Simulation summary

BaBe<sub>2</sub>P<sub>2</sub> (I4/mmm, No. 139)
functional: r²SCANh
computed minimum direct band gap: 1.056 eV

TiSnSe<sub>4</sub> (C2/m, No. 12)
functional: r²SCAN+D3(BJ)
volume per atom: 24.3 Å³ per atom

ScGa2Al2N5 (R3m), +1% biaxial strain in the (0001) plane
functional: PBEsol
remark: without LO-TO splitting
ω<sub>max</sub>(Γ): 774 1/cm

KLiPdCl<sub>6</sub> (P312, No. 149), (11-20) biaxial strain, ε = -1.6%
functional: PBEsol
strain energy E<sub>s</sub>: 0.967 meV per atom
average in-plane normal stress (+ tensile, − compressive): -0.362 GPa

BeCd<sub>2</sub>O<sub>3</sub> (Imm2, No. 44)
functional: r2SCAN
conduction-band effective mass: 0.21 m_e

MoRu<sub>5</sub>Al<sub>4</sub> (P4/mmm, No. 123)
functional: PET-MAD-S 1.6 (machine-learned potential)
Hill-averaged shear modulus G<sub>H</sub>: 104.6 GPa
E<sub>Hill</sub>: 267.8 GPa
C11: 315.1 GPa
C12: 139.9 GPa
C13: 146.8 GPa
C33: 335.2 GPa

ZnAl<sub>2</sub>SiN<sub>4</sub> (I-42m, No. 121)
functional: HSE06
computed minimum direct band gap: 4.758 eV

BaNbSbO<sub>6</sub> (Cm, No. 8)
functional: r2SCAN
volume per atom: 15.9 Å³ per atom

Sr<sub>2</sub>MgCu (P4mm, No. 99)
functional: PBEsol
bulk elastic modulus: 24 GPa

CaTaIr<sub>2</sub>Al (I-4m2, No. 119), keeping the CaZrIr<sub>2</sub>Al lattice
functional: SOGGA11
N(E) within ~0.2 eV of E<sub>F</sub>: 0.683 states/eV per atom

Pd<sub>4</sub>Sn (P2/m, No. 10)
functional: r2SCAN
length of lattice vector a: 3.979 angstrom
cell parameter along the b axis: 3.898 angstrom
unit-cell parameter c: 5.950 angstrom
calculated density: 10.39 g/cm^3
average nearest-neighbor distance ⟨d<sub>NN</sub>⟩: 2.665 angstrom
average distance from Sn to its 8 nearest neighbors: 2.667 angstrom

ZnSiO<sub>3</sub> (Amm2, No. 38)
functional: PBEsol
Hill-averaged shear modulus G<sub>H</sub>: 43.79 GPa
E<sub>Hill</sub>: 115.9 GPa
Voigt-Reuss-Hill Poisson ratio ν<sub>VRH</sub>: 0.323
longitudinal wave velocity of the polycrystalline aggregate: 6.810 km/s
S-wave velocity of the polycrystalline material: 3.482 km/s